{"compound": "tetragonal Nb5 Sn2 V1", "space_group": "P4̄m2, no. 115", "system": "+1.6% (100) biaxial strain", "method": "HSE06", "remark": "doubtful: the cells may differ in a second way, such as a distortion that only some of them made, so their differences needn't come from the stated change", "DOS within ~0.2 eV of EF [states/eV per atom]": 0.677}
{"compound": "hexagonal H1 I1 O1 Sr1", "space_group": "P6₃mc, no. 186", "method": "r2SCAN+D3(BJ)", "electron effective mass [m_0]": 0.36}